r2SCAN meta-GGA gives O substituting for N (site 6 of 8) in monoclinic ordered Ge₀.₅Si₂.₅N₄ [Pm] (site fraction 1/16) (remark: doubtful: it includes the strain energy of another functional's geometry) a substitution energy of 1.30 eV.
DFT (PBEsol) predicts that a neutral Si vacancy (site 1 of 3) in NbSi3C4 [P3m1] (32-atom cell, from the pure elements) has a formation energy of 6.77 eV.
PET-MAD-S 1.6 (machine-learned potential) gives Ta3Mo2C5 [Immm] a volume of 10.8 Å³/atom.
vdW-DF gives a (010) slab of orthorhombic ordered Ge₀.₅Sn₀.₅O₂ [Cmmm] (d_slab = 13.3 Å) an electron affinity of 6.45 eV.